Computed values

DLPNO-CCSD(T)/CBS//B3LYP-D4 plus ωB97M-V/SMD solvation with no outer waters and a literature proton hydration energy predicts that the aqueous deprotonation step [TeO(OH)₅]⁻ → [TeO₂(OH)₄]²⁻ + H⁺ (remark: the same calculation in ωB97M-V/SMD missed its lab check; the method's mean absolute error on like measurements is 4.4 log units) has a −log Ka at 25 °C of 16.2.
rev-vdW-DF2 with spin-orbit coupling predicts that a stack of α-In2Se3-type Ga2Se3 (fourfold side down), α-In2Se3-type Ga2Se3 (fourfold side down) and α-In2Se3-type Ga2Se3 (fourfold side up) (bottom to top) in AbBcA BaAcB AcBbA stacking (atomic planes listed from the bottom, A/B/C for anions and a/b/c for cations) (remark: not checked against measurements; rough, as the gap is nearly or fully closed) has a VBM vs. upper vacuum level (at 0.33 of Γ→M) of -5.015 eV, a share of the VBM partial charge density in layer 1 from the bottom of 0.00 %, a share of the VBM partial charge density in layer 2 from the bottom of 65 %, a share of the VBM partial charge density in layer 3 from the bottom of 35 %, a vacuum-aligned CBM at the Gamma point (top-side vacuum reference) of -4.969 eV and a CBM weight on layer 1 from the bottom of 85 %.
DFT (r2SCAN) predicts that an In atom (with a share of the trapped electrons; neighbours O at 2.13, 2.19, 2.20 and 2.51 Å; nearest metal Zn at 2.75 Å; 3.85 Å from the defect) at an O vacancy holding one H (charge -1; as H on metal; the missing O was bonded to 1 Ga and 2 Zn; nearest metals Ga at 1.7 Å, Zn at 1.9 Å, Zn at 2.1 Å, Ga at 3.2 Å and Ga at 3.6 Å) in InGaZnO₄ with an amorphous structure (remark: such values missed their lab check, which had only other elements; a learned potential made the glass; it may ionize in a larger cell; metals trap two of the electrons, and in HSE06 such forms are almost never as stable as charge +1) has a ¹¹⁵In nuclear quadrupole coupling constant (C_Q) of -284 MHz and an EFG tensor asymmetry of 0.43.
rev-vdW-DF2 gives CH₃Cl(ads) on Al-terminated CuAl₂(001), θ phase (remark: this method missed its lab check on binding energies) a G_ads (harmonic), 10 Pa, 200 °C of 0.70 eV, a G_ads (harmonic), 10 Pa, 300 °C of 0.90 eV and a G_ads (harmonic), 10 Pa, 400 °C of 1.09 eV.
rev-vdW-DF2 predicts that the reaction CH2C* → CHC* + H* on Rh(111) has a C-H separation at the saddle point for the dissociating bond of 1.48 Å, a magnitude of the imaginary frequency at the transition state in the rigid-slab approximation of 828 cm-1, a net Bader charge of the adsorbate at the transition state of -0.44 e and a ΔZPE‡ (forward) of -0.19 eV.
transition-state theory with Eckart tunneling on PBE0-D3(BJ)//ωB97X-D3(BJ) predicts that the gas-phase reaction Al(CH3)3 + SiH(NH2)3 → AlH(CH3)2 + Si(CH3)(NH2)3 (second reactant: a molecular model of a hydride on nitride; surface modeled: silicon nitride) (remark: not checked against measurements; the pair has a much lower bound form, so the molecule may stay on the site instead; another of the model's groups binds in the highest saddle, which may lie too low) has a log10(k∞/cm³ molecule⁻¹ s⁻¹) at 100 °C of -20.8, a log10(k∞/cm³ molecule⁻¹ s⁻¹) at 200 °C of -19.8, a log10(k∞/cm³ molecule⁻¹ s⁻¹) at 300 °C of -19.2 and a log10(k∞/cm³ molecule⁻¹ s⁻¹) at 400 °C of -18.7.
B2GP-PLYP-D3(BJ)//ωB97X-D3(BJ) predicts that NbF₄(NH₃)⁺ formation from gas-phase NbF₅(NH₃) (e⁻ + NbF₅(NH₃) → NbF₄(NH₃)⁺ + F + 2e⁻) (remark: not checked against measurements) has an Eth (thermochemical, 0 K) of 12.59 eV.
r2SCAN+rVV10 gives dimethylbis(methylcyclopentadienyl)hafnium adsorbed on a full inhibitor layer of acetic acid (bound by AcOH + OH* → C2H3O2* + H2O; 3.4 per nm²) on amorphous SiO₂ surface bearing 4.1 OH groups per nm² (simulation cell cross-section 1.45 nm²) (remark: one patch of a glass that a learned potential made; the slab has a lower form) a closest approach of the molecule's H to any inhibitor O atom of 2.32 Å, a z(Hf, precursor) − z(top heavy atom, undisturbed layer) of 1.3 Å and a net Bader charge of the adsorbed molecule of 0.02 e.
r2SCAN+rVV10//rev-vdW-DF2 predicts that the reaction RuCp2* → Ru(Cp)* + (Cp)* on Ru(10-11) (remark: the same calculation in rev-vdW-DF2 missed its lab check; the saddle is mainly another motion than the bond's breaking) has an Ea from the adsorbed reactant of 1.27 eV and an apparent activation barrier, referenced to the gas-phase reactant of -0.39 eV.
r2SCAN ΔSCF on r2SCAN+rVV10 geometries predicts that a Cl atom (bonded to Nb) of intact adsorbed NbCl5 on clean RuAl(110) slab (surface coverage 1.00 nm⁻²) (remark: its lab check passed, but had no case like this; at best metastable, as a reacted form is lower; a charge-transfer final state, so the main line may lie higher) has a Cl 2p3/2 core-electron binding energy (CEBE) from EF on a scale anchored to one measured line of 197.24 eV.
ωB97M-V//ωB97X-D3(BJ) predicts that the gas-phase reaction HfI4 + SiH(OSiH3)3 → HfHI3 + SiI(OSiH3)3 (second reactant: a molecular model of a hydride; surface modeled: silica) (remark: another of the model's groups binds in the highest saddle, which may lie too low) has an Eckart tunnelling factor κ at 100 °C for the highest TS of 1, an Eckart tunnelling factor κ at 200 °C for the highest TS of 1, an Eckart tunnelling factor κ at 300 °C for the highest TS of 1 and an Eckart tunnelling factor κ at 400 °C for the highest TS of 1.
r2SCAN+rVV10 on rev-vdW-DF2 geometries predicts that individual Al atom on a free-standing 1H-TaS₂ membrane with a single-atom Ta vacancy (remark: not checked against measurements; leaving the opening costs more; noisy, as this method makes the sheet falsely magnetic; this method shows no barrier at that structure) has a through-plane migration barrier across the sheet from the landing site of -0.03 eV.
r2SCAN on r2SCAN+rVV10 geometries predicts that an O atom (bonded to 3 Ir of the surface) of reacted O3 (split into O2 (on Ir) and O (on Ir)) on bare Ir(111) (coverage 0.98 per nm²) (remark: other products may be lower) has an initial-state Bader charge of O (no core hole) of -0.77 e, a q_Bader(O) with the core hole (hole charge included) of -0.62 e and a Bader electron gain ΔN of the adsorbate in response to core ionization (overestimates the transferred charge) of 0.85.
HSE06-D3(BJ) on r2SCAN+rVV10 geometries gives a parallel bilayer of GaSe-type AlTe on InSe midway between AbbA BccB and AbbA CaaC stacking (sites lettered from the bottom, anions in capitals, strained to a common lattice) (remark: not checked against measurements) an electrostatic potential offset between vacuum plateaus (top minus bottom) of 79.1 mV.
HSE06 on r2SCAN geometries gives an O atom (bonded to 2 In, 1 Ga and 1 Zn; 3.42 Å from the defect) at an O vacancy (charge 0; the missing O was bonded to 2 In, 1 Ga and 1 Zn; nearest metals Zn at 1.4 Å, In at 2.3 Å, In at 2.4 Å, Ga at 2.4 Å and Zn at 3.5 Å) in amorphous 2:1:1 indium-gallium-zinc oxide (remark: such values missed their lab check; a learned potential made the glass; it may ionize in a larger cell) a ¹⁷O NMR quadrupolar coupling parameter C_Q of -2.51 MHz.
RPBE on r2SCAN+rVV10 geometries gives one Mn adatom on freestanding monolayer h-BN with a single V_B, in-plane lattice expanded by 6% biaxially (remark: not checked against measurements) a through-plane migration barrier across the sheet from the landing site of 0.03 eV.
PBE0-D3(BJ)/SMD//B3LYP-D4 gives the aqueous cleavage of the Si-Cl bond of Si(OSiH3)(OH)2-Cl (a cluster model of SiO2 with leftover Cl) by water (3 further explicit waters, in pure water, direct path with no adduct) (remark: this method missed its lab check; the change with temperature is unreliable) a base-10 logarithm of the per-bond Eyring rate (s⁻¹) in neat water at 80 °C of 5.1 and a base-10 logarithm of the per-bond Eyring rate (s⁻¹) in neat water at 160 °C of 5.2.
ωB97M-V//ωB97X-D3(BJ) predicts that the gas-phase dissociative electron attachment e⁻ + SiMe(NHMe) → SiMe⁻ + NHMe (remark: not checked against measurements) has an Eth (thermochemical, 0 K) of 3.64 eV.
hybrid DFT (HSE06) predicts that an O atom (bonded to 2 Si at 1.56 to 1.75 Å with an angle of 136°; 2.3 Å from the defect's centre; 3.1 Å into the amorphous SiO2 from the interface) at interstitial H (charge -1; 4.5 Å into the amorphous SiO2 from the interface) in a stack of atomistic model 3 of SiO₂ on the (001) surface of silicon (remark: one small model of the interface) has an IAO-derived net atomic charge q(O) in the ground state of -0.94 e.
DFT (r2SCAN) predicts that a platinum substitutional (Pt_Si) in Si (neutral charge state) (remark: rough, as its electronic state depends on the k-points; rough, as an atom is too loosely held to be harmonic) has a Pt self-force constant along the softest principal axis of 13.0 eV/Å², a middle eigenvalue of the on-site force-constant matrix of Pt of 13.0 eV/Å² and an on-site force constant of Pt along the stiffest direction of 18.5 eV/Å².
DFT (PBEsol) predicts that W-site Ag impurity at the edge dislocation (b = 1/2⟨111⟩) in W (Im-3m, cubic) (Burgers vector b = 1/2⟨111⟩, ξ = ⟨112⟩, glide on (110), linear defect density of 1 per 7.7 Å) has a nearest-neighbor distance of Ag at the dislocation core of 2.73 Å, a net charge of Ag at the dislocation core from Löwdin population analysis of 0.55 e, a distance from the dislocation core center to the most stable site of 1.8 Å and an excess Voronoi volume of its most stable site in the clean dislocation core of 16.7 %.
rev-vdW-DF2 predicts that CH₃CHCH₂ on Al/Co-terminated CoAl(110) (remark: this method missed its lab check on binding energies) has a G_ads (harmonic), 10 Pa, 200 °C of -0.07 eV, a G_ads (harmonic), 10 Pa, 300 °C of 0.20 eV and a G_ads (harmonic), 10 Pa, 400 °C of 0.48 eV.
scalar-relativistic MP2 predicts that an isolated neutral Sc–Bi atom pair (pair energy minus the sum of the isolated-atom energies, lowest state found) (remark: not checked against measurements) has an energy relative to the separated atoms at R = 0.45 Å of 3225.8 eV, an energy relative to the separated atoms at R = 0.5 Å of 2359.7 eV, an energy relative to the separated atoms at R = 0.6 Å of 1333.0 eV, an energy relative to the separated atoms at R = 0.7 Å of 778.2 eV, an energy relative to the separated atoms at R = 0.8 Å of 476.4 eV and an energy relative to the separated atoms at R = 0.9 Å of 304.7 eV.
DFT (r2SCAN) predicts that oxygen vacancy near the a-HfO₂/a-Al₂O₃ interface (0.9 Å into the amorphous HfO2 from interface 1, total charge +2, reaction: H in the O vacancy + H on a nearby anion → the vacancy + H2) (remark: one path at one site in one model; may include a change elsewhere in the stack; the products have a lower arrangement; only H's modes are counted, with one too many at the saddle; not checked against measurements) has a zero-point energy correction to the forward activation energy, with hydrogen of -0.104 eV, a zero-point energy correction to the forward activation energy, with deuterium of -0.073 eV, a ZPE correction to the reverse activation energy (H) of -0.021 eV, a zero-point energy correction to the reverse barrier for deuterium of -0.015 eV, a reaction-energy shift from zero-point motion for ¹H of -0.083 eV and a ZPE(final state) − ZPE(initial state), D isotope of -0.058 eV.